| crystal | symmetry | system | method | nearest-neighbour distance d_NN of W (neighbour: N), charge +3 [angstrom] | displacement of W from the lattice site in charge state +3 [angstrom] | nearest-neighbour distance d_NN of W (neighbour: N), charge +2 [angstrom] | displacement of W from the lattice site in charge state +2 [angstrom] | nearest-neighbour distance d_NN of W (neighbour: N), charge +1 [angstrom] | displacement of W from the lattice site in charge state +1 [angstrom] |
|---|---|---|---|---|---|---|---|---|---|
| Al7BN8 | Cm | W on B's site, an ordered alloy | DD-RSH-CAM | 1.86 | 0.12 | 1.89 | 0.21 | 1.99 | 0.29 |